With r2SCAN, we obtain for copper cadmium aluminum selenide (CuCdAlSe₃) (space group Cm, #8) an electron band mass of 0.12 m0.